Simulation summary

Task: estimate the r²SCAN+rVV10 result for GeTi3O8 [Immm].
Answer: hole effective mass m_h* harmonically averaged over directions 1.934 m_e

Q: What does DFT (r2SCAN) give for NaLaGe2O6 [I-42m] (remark: doubtful)?
A: The hole effective mass m_h* harmonically averaged over directions is 1.653 m_e.

Q: What does DFT (LDA) give for SnWO5 [Pmn21]?
A: The hole effective mass m_h* harmonically averaged over directions is 2.305 m_e.

Task: estimate the DFT-PBEsol result for AlC2N [P2221].
Answer: hole effective mass m_h* harmonically averaged over directions 0.455 m_e

Q: What does LAK give for CdZn3O4 [Cm]?
A: The hole effective mass m_h* harmonically averaged over directions is 0.529 m_e.

Q: What does PBE+D3 give for CdCl2 [R-3m] (+2% biaxial strain in the (0001) plane) (remark: doubtful)?
A: The hole effective mass m_h* harmonically averaged over directions is 1.429 m_e.

Q: What does DFT (r2SCAN) give for Sr2HfSnO6 [P4/mmm] (P = 4 GPa) (remark: doubtful)?
A: The hole effective mass m_h* harmonically averaged over directions is 1.323 m_e.

Q: What does DFT (r2SCAN) give for zirconium germanate [Cmmm]?
A: The hole effective mass m_h* harmonically averaged over directions is 1.703 m_e.